formula  space group  case  method  lowest zone-centre optic mode frequency (negative when imaginary) [cm^-1]
tetragonal FeCo2AlC  P4/mmm  (100) biaxial strain, ε = +1%  MACE-MPA-0 (machine-learned potential)  115.0